Simulation summary

zirconium rhodium hydride Zr₂RhH₄ (No. 140)
functional: DFT (r2SCAN)
volume: 9.3 Å³/atom

K₂FeIO₆ (No. 163)
functional: r2SCAN+U
volume: 14.6 Å³/atom

NaAgSiS₃ (No. 9)
functional: HSEsol
volume: 22.2 Å³/atom

MgCr2HfN4 (P2/m)
functional: DFT (r2SCAN)
volume: 9.8 Å³/atom